Calculated properties

TiMo (Pmmn), (100) surface, 11.1 Å film / DFT-HSE06 / mean density of states in a window of roughly ±0.2 eV centred on E<sub>F</sub>: 0.859 states/eV per atom
ordered AlP<sub>0.5</sub>As<sub>0.25</sub>Sb<sub>0.25</sub> (P3m1) / DFT-PBEsol / cell volume per atom: 23.0 Å³ per atom
Nb<sub>3</sub>W<sub>4</sub>Mo<sub>4</sub>(100) (C2/m), 14.3 Å film / PET-OMat-S (machine-learned potential) / γ<sub>surf</sub>: 3.44 J/m2
Zr<sub>3</sub>ZnO(110) (Cmcm), 9.7 Å film / DFT-r2SCAN / mean density of states in a window of roughly ±0.2 eV centred on E<sub>F</sub>: 0.880 states/eV per atom
LiO (Pnma), (001) surface, 9.2 Å film / SevenNet-l3i5 (machine-learned potential) / γ<sub>surf</sub>: 0.60 J/m2
Al<sub>4</sub>N<sub>3</sub>P (Pm) / DFT-PBEsol / formation energy: -1.06 eV atom⁻¹
Fr<sub>2</sub>ScTlBr<sub>6</sub> (Fm-3m), Cl incorporated on the Br sublattice, 1 in 24 / DFT-r2SCAN / energy of substitution: -0.38 eV
LaLuCu2O6 (R32) / DFT-PBEsol / reflectivity at 589 nm: 41.12 % / refractive index at 589 nm: 1.526 / optical constant k at λ = 589 nm: 1.996 / refractive index at 193 nm: 2.351 / optical constant k at λ = 193 nm: 0.737
Cd4Zn3S4Se3 (R3m), P substituting for S (site 3 of 4), 1 in 12 / r2SCAN+rVV10 (remark: doubtful: the moment doesn't fit the electron count, so bands are partly filled on this k-mesh) / net spin magnetisation per cell: 0.686 μB / maximum spin magnetic moment on a single atom: 0.193 μB
ScSnF<sub>5</sub> (C2/c), neutral Sc interstitial, 28-atom cell / MS1 / calculated width of the largest electronic gap close to E<sub>F</sub>: 2.053 eV / calculated HOMO-LUMO gap: 0.644 eV
tsumoite (bismuth monotelluride), Y incorporated on the Bi sublattice (site 3 of 3), 1 in 18 / HSE06+D3(BJ) (remark: doubtful: it includes the strain energy of another functional's geometry) / energy of substitution: -0.80 eV
Ni<sub>2</sub>Sn<sub>3</sub> (P6<sub>3</sub>/mmc), neutral Sn-site vacancy (10-fold site), 30-atom cell / DFT-r2SCAN / average nearest-neighbor outward relaxation at the defect site: -0.060 angstrom / largest displacement of a host atom: 0.232 angstrom
AgHg2AlS4 (I-42m), (100) surface, 11.5 Å film / r2SCAN+SOC (remark: doubtful: it includes the strain energy of another functional's geometry) / γ<sub>surf</sub>: 0.38 J/m2
HfZrTaTeSe5 (Cm) / HSE06+D3(BJ) / mean density of states in a window of roughly ±0.4 eV centred on E<sub>F</sub>: 0.283 states/eV per atom / ΔE<sub>mix</sub> vs. Cm HfZrTaTe<sub>6</sub> and Cm HfZrTaSe<sub>6</sub>: 15.34 meV atom⁻¹
Ca<sub>5</sub>Mg<sub>4</sub>Al(101) (P4/mmm), 7.6 Å film / DFT (LDA) (remark: doubtful) / mean density of states in a window of roughly ±0.2 eV centred on E<sub>F</sub>: 0.985 states/eV per atom
Ni2Ge (P63/mmc), Cd substituting for Ge, 1 in 12 / DFT-HSE06 / mean density of states in a window of roughly ±0.4 eV centred on E<sub>F</sub>: 0.400 states/eV per atom